DFT results

r²SCAN+rVV10 on r²SCAN geometries gives (111) cleavage through a layer of substitutional Pb on Ir sites in Ir [Fm-3m] (1 Pb per 4 primitive in-plane unit cells (planar density 3.91 × 10¹⁴ cm⁻²), electrically neutral cell, fracture plane between layers initially 2.22 Å apart) (remark: not checked against measurements) a change in the rigid work of separation per Pb atom (from the pure crystal's) of -1.85 eV, a peak traction (in rigid separation, estimated at r2SCAN's peak opening) of 34.9 GPa and a relative change in the peak traction (from the pure crystal's, estimated at r2SCAN's peak opening) of -22.6 %.